Task: estimate the GGA-PBEsol result for VN in Fm-3m.
Answer: compression modulus 346 GPa
As measured, VN (B1, Fm-3m) has a bulk modulus of 268 GPa (film on MgO substrate).

Task: estimate the MACE-MPA-0 (machine-learned potential) result for PbZrO3 (lead(II) zirconate) in P4mm (+0.75% biaxial strain in the (001) plane).
Answer: wavenumber of the lowest-lying optical phonon at the Brillouin zone centre (negative if imaginary) -65.10 cm-1